DFT results

HSE06-D3(BJ)//r²SCAN+rVV10 run on α-AlF3(01-12) with a single AlF3 ad-unit, reaction Al* + F* + Hhfac(g) → Al(hfac)* + HF(g) at the added Al atom (originally bonded to 5 F), lateral cell area of 1.92 nm² (remark: not checked against measurements; a state may be metastable) finished: reaction energy of the ligand's uptake = -0.37 eV
RPBE//r²SCAN+rVV10 run on fluorinated α-Al2O3(0001), with 15.3 F per nm², reaction AlBr2* + F* + HBr(g) → AlBr3* + HF(g) at a top Al atom (originally bonded to 3 O and 3 F), 1.37 nm² cell (remark: not checked against measurements; a state may be metastable) finished: reaction energy of the ligand's uptake = -0.31 eV
ωB97M-V//r²SCAN+rVV10 run on fluorinated monoclinic HfO2(-111), with 18.3 F per nm², reaction Hf* + F* + CH4(g) → Hf(CH3)* + HF(g) at a top Hf atom (originally bonded to already come out onto the surface, 6.3 Å from its site, and has 6 F), in a rebuilt form of the surface, 1.31 nm² cell (remark: not checked against measurements; the surface has many rebuilt forms, and lower ones may exist; the surface is metastable, as it has a lower form) finished: reaction energy of the ligand's uptake = 2.31 eV